Within DFT (r2SCAN), GaAlS$_3$ (R$\bar{3}$, no. 148) is found to have a calculated min. direct gap of 2.317 eV.
fcc Ti (under biaxial strain of +1.5% in the (110) plane) was studied in GFN1-xTB (tight binding), where its strain energy equals 7.185 meV per atom and its average in-plane stress (σ$_{xx}$ + σ$_{yy}$)/2 (tensile > 0) equals 3.661 GPa.